When Ta on Al's site in wurtzite AlN [P63mc] (charge 0, spin 1, about C3v symmetry, nucleus: Al with 4 N at 1.89 to 1.97 Å, 4.62 Å from the atom with the most spin) is calculated with DD-PBE0 on HSE06 geometries, the ²⁷Al CQ is 5.83 MHz and the net spin within the atom's Voronoi cell is 0.003 electrons.

We ran ωB97M-V/SMD//B3LYP-D4 on the aqueous oxidation of the Ge-Si bond of GeH2(OH)-SiH3 (a cluster model of SiGe) by H2O2 with HCl (3 further explicit waters, etchant at 1 mol/L, its parts already together, multistep oxidation) (remark: this method missed its lab check; no saddle was found, so a constrained structure stands in for it) and found that its electronic energy of the second saddle point (Ge-Si breaking) relative to the separated-reactant asymptote is 12.8 kJ mol⁻¹.

When a metal with a share of the trapped electrons at an O vacancy holding one H (charge -1; with two electrons trapped on metals) in amorphous phase of InGaZnO4 (270 K/ps quench) is calculated with LAK ΔSCF on r²SCAN geometries (remark: not checked against measurements; a learned potential made the glass; most sites may ionize in a larger cell; some sites aren't minima in HSE06; most sites include a lasting rearrangement of the glass; most sites are probably less stable than at charge +1), the 1σ spread of the In 3d core-level binding-energy shift over 28 sites where that atom is In is 0.39 eV.

When one O atom captured by the B monovacancy in hafnium diboride [No. 191] is calculated with r²SCAN+rVV10 on rescaled r²SCAN geometries (remark: not checked against measurements), the common logarithm of the vacancy content per matrix atom that puts half of the O in O–vacancy complexes at 100 °C is -41.0, the common logarithm of the vacancy content per matrix atom that puts half of the O in O–vacancy complexes at 400 °C is -23.1 and the common logarithm of the vacancy content per matrix atom that puts half of the O in O–vacancy complexes at 800 °C is -14.8.

When an O atom (bonded to 4 Zn at 1.94 to 2.05 Å) in amorphous In-Ga-Zn-O (In:Ga:Zn = 1:3:6) (defect-free quenched configuration #7) is calculated with LAK on r²SCAN geometries (remark: such values missed their lab check; a learned potential made the glass), the ¹⁷O quadrupolar coupling constant C_Q is -1.73 MHz.

When a C atom (bonded to 3 H and N; one of 4 alike) of intact adsorbed SiMe2(NMe2)2 on bare Cu(100) surface (at a coverage of 0.99/nm²) is calculated with r²SCAN on r²SCAN+rVV10 geometries (remark: the hole is probably overscreened in this small cell), the C Bader charge (core-hole state, incl. hole charge) is -0.80 e and the adsorbate's uptake of Bader electrons in response to core ionisation (overstates the charge transfer) is 0.42.

When the reaction ZrCpCl2* + Al(CH3)2Cl2* → Zr(CH3)CpCl2* + Al(CH3)Cl2* on Al-terminated D023-ZrAl3(110) is calculated with harmonic transition-state theory on RPBE//rev-vdW-DF2, the log10 of the forward rate constant in s⁻¹ at 200 °C, per site at unit coverages is -7.2, the log10 of the forward rate constant in s⁻¹ at 300 °C, per site at unit coverages is -3.8, the log10 of the forward rate constant in s⁻¹ at 400 °C, per site at unit coverages is -1.5 and the lg(k_rev/s⁻¹) at 300 °C, site-normalised, unit coverages is 1.3.

We ran DFT-r2SCAN on carbon incorporated on the oxygen sublattice (C_O) in magnesium monoxide [No. 225] (overall spin moment 3 μB when the defect charge is +1, 2 μB when it is 0) (remark: such energies were too low in their lab check) and found that its vertical emission energy for radiative capture of an electron by the defect in charge state +1 is 2.71 eV, its Franck-Condon photoionization energy for electron release from charge 0 is 4.95 eV, its vertical emission energy for radiative hole capture at charge state 0 is 0.74 eV and its vertical optical transition energy for hole ionization at q = +1 is 2.98 eV.

We ran transition-state theory on RPBE//r²SCAN+rVV10 on the reaction O-SiMe2Cl* + NH3 → O-SiMe2(NH2)* + HCl (co-reactant's ligand exchange; following O-H* + SiMe2Cl2 → O-SiMe2Cl* + HCl; the grafted Si is bonded to one O of the surface) on α-cristobalite SiO2(101) with 4.9 single silanols per nm² (1.63 nm² cell) (remark: r2SCAN+rVV10 missed its lab check on barriers; a higher saddle may lie on the way) and found that its base-10 log of the elementary-step rate constant, in s⁻¹, from the adsorbed initial state at 300 °C is 2.3 and its base-10 log of the elementary-step rate constant, in s⁻¹, from the adsorbed initial state at 400 °C is 3.6.

We ran RPBE at r²SCAN's lattice on Si on N's site next to Ti on Si's site in beta-Si3N4 [P63/m] (charge +2, Cs symmetry, local vibrational mode: the highest of 2, mainly a stretch of N-Si) (remark: the ground state's spin is unsure; may lie within the host's longitudinal optical band) and found that its harmonic frequency is 1131 1/cm.

When the gas-phase dissociation MgCp(OtBu) → Mg(OtBu) + Cp is calculated with PBE0-D3(BJ)//ωB97X-D3(BJ) (remark: not checked against measurements), the bond strength (BDE, 0 K) is 3.40 eV.

When vacancy-mediated migration of molybdenum in gold dialuminide [No. 225] (substitutional on the Al site, paired with V_Al) is calculated with PBEsol on r²SCAN geometries (remark: the same calculation in r2SCAN missed its lab check; may not be converged with the cell's size; a moment differs between the k-meshes), the activation energy of diffusion at a fixed vacancy concentration is 1.21 eV.

We ran DFT-r2SCAN on Cl interstitial in an electrode/dielectric/electrode stack of amorphous HfO2 between TiN(001) (2.3 Å from the terminating plane of the electrode at interface 1, density per area 8.6×10¹³ cm⁻²) (remark: one site in one model; the defect moves or rebonds away from this site) and found that its change in the electrode's Bader electron count caused by the defect is -0.42, its closest-neighbor bond length of the Cl atom, to Ti is 2.440 angstrom and its atoms-in-molecules (AIM) net charge on the chlorine atom is -0.70 e.

When a single Pt adatom at a B step (with a triangular microfacet) of Ti(0001) is calculated with DFT-PBEsol (remark: the same calculation in r2SCAN+rVV10 missed its lab check on metal adatoms), the ΔE_ads at the bottom of the step, from the free atom (negative for exothermic adsorption) is -8.200 eV.

When vacancy-compensated Nd-doped Pca2₁ ZrO2, Nd on 6.25% of cation sites and vacancies on 1.56% of O sites (biaxially strained (0%) (001) film, one Zr30Nd2O63 special quasi-random supercell, monodomain state, direction 1 the long axis and direction 3 the polar axis, with P measured from fluorite) is calculated with DFT (LDA) (remark: not checked against measurements), the stiffness coefficient C44 is 81 GPa, the stiffness coefficient C55 is 80 GPa and the stiffness coefficient C66 is 112 GPa.

We ran r²SCAN+rVV10 on a single Ti adatom at a close-packed step of Nb(110) (remark: this method missed its lab check on barriers; functionals disagree on its spin; the slab's magnetism may be an artefact) and found that its Ed on the upper terrace (hop mechanism) is 0.115 eV, its activation energy for adatom hopping along the foot of the step is 0.239 eV, its interlayer hopping barrier Ea, upper step edge → lower terrace is 1.159 eV, its additional step-edge barrier for hopping down, taken as descent saddle energy minus terrace saddle energy is 1.048 eV, its downhill exchange barrier at the step, from the upper edge is 0.546 eV and its EES (exchange), descent saddle relative to terrace saddle is 0.436 eV.

We ran HSE06 ΔSCF on r²SCAN+rVV10 geometries on a Cl atom (bonded to 3 F, and to O of the surface) of intact adsorbed ClF3 on bare (101) surface of anatase TiO2 (at a coverage of 0.86/nm²) (remark: its lab check passed, but had no case like this; at best metastable, as a reacted form is lower; less sure, as electrons probably drifted into a level that the hole pulls down; functionals disagree widely) and found that its Cl 2p3/2 binding energy (referenced to the vacuum level of the adsorbate-free surface, calibrated to one measured line) is 210.25 eV.

We ran LC-ωPBE-D3(BJ)/SMD//B3LYP-D4 on the aqueous-phase reaction of In(OH)2(NHInCl2(H2O))(H2O) with HCl to give In(OH)2(NH2)(H2O) and InCl3(H2O) (solutes in molecular (undissociated) form, 1 M in pure water, implicit solvation only) (remark: checked against only a few measurements) and found that its free energy of reaction ΔGr (T = 25 °C) is -65.8 kJ mol⁻¹.

When a Zn atom (bonded to 5 O; 2.41 Å from the defect) at interstitial H (charge +1; as a hydroxyl; nearest metals Ga at 2.4 Å, Zn at 2.4 Å, Zn at 2.7 Å, In at 3.0 Å and In at 3.2 Å) in amorphous In-Ga-Zn-O (In:Ga:Zn = 3:1:1) is calculated with DFT-r2SCAN (remark: such values missed their lab check; a learned potential made the glass), the ⁶⁷Zn quadrupolar coupling constant C_Q is 10.5 MHz and the EFG asymmetry parameter η is 0.20.

When the aqueous cleavage of the Mo-O bond of MoO2(OH)-OMoO2OH (a cluster model of MoO3) by HF (6 further explicit waters, etchant at 1 mol/L, a path on which the metal first binds the new group) is calculated with ωB97M-V/SMD//B3LYP-D4 (remark: this method missed its lab check; includes the metal's uptake of water; the metal may hold too few waters; forms with a further bridge, which can be much lower, were left out), the electronic energy of the exit-channel complex relative to the separated-reactant asymptote is -89.2 kJ mol⁻¹.

We ran PBEsol ΔSCF on r²SCAN+rVV10 geometries on a C atom (bonded to 3 H and Al, and to Al of the surface) of intact adsorbed AlMeCl2 on bare α-Al2O3(0001) (coverage 0.73 per nm²) (remark: not checked against measurements) and found that its core-level C 1s binding-energy shift (relative to C bonded to 3 H and Al in gaseous AlMeCl2) is -0.83 eV.

We ran r²SCAN+rVV10//rev-vdW-DF2 on the SiCl4 adsorbate on the CoSi(100) slab with mixed Co–Si termination and a pre-existing Cl adlayer of 6.8 atoms/nm² (cell cross-section 1.17 nm^2) (remark: the same calculation in rev-vdW-DF2 missed its lab check on clean surfaces; the slab's lower magnetic state isn't used; it binds differently on the clean surface) and found that its change in adsorbate binding energy from the clean surface (positive = weakened, negative = strengthened) is 0.34 eV.

When MoO2Br2 adsorbed on a silicon-terminated Mo3Si(110) slab precovered with 16.3 oxygen atoms per nm² (cell cross-section 1.35 nm^2) is calculated with rev-vdW-DF2 (remark: the surface itself rearranges; the layer rearranges into a lower form than its reference; it may split as it lands; the layer has a lower arrangement that the search missed; the search may have missed a lower arrangement of the layer; may include a further rebuilding of the surface), the total net Bader charge summed over the adsorbate atoms is -0.57 e, the ΔΦ (after minus before adsorption) is -0.34 eV and the highest adsorbate normal-mode frequency (harmonic approximation) is 1004 1/cm.

When the band of the twist of CH2 bonded to C and three Mo (mixed with the rock of CH3 bonded to C; antisymmetric deformation of CH3 bonded to C; one mode per cell) at the reacting site before the step Et* + H* → C2H6 (earlier: C2H6 dissociates at a bond to H) on pristine Mo(110) (supercell cross-section 1.1 nm²) is calculated with DFT-PBEsol (remark: such values missed their lab check in r2SCAN+rVV10), the harmonic vibrational frequency is 1108 1/cm.